Calculated properties

| formula | space group | system | method | density of states within about 0.2 eV of the Fermi level [states/eV per atom] |
|---|---|---|---|---|
| (100)-oriented TiAl4 surface | C2/m | 10.8 Å slab | DFT-LDA | 0.567 |
| B2 IrAl | Pm-3m | (110) surface, 12.7 Å film | DFT (PBEsol) | 0.281 |
| NbS2 | P6_3/mmc | isolated sheet, 4-layer-thick film | PBE+D3(BJ) | 0.838 |
| (100)-oriented tetragonal CsO2 surface | I4/mmm | 6.7 Å slab | optB86b-vdW | 2.330 |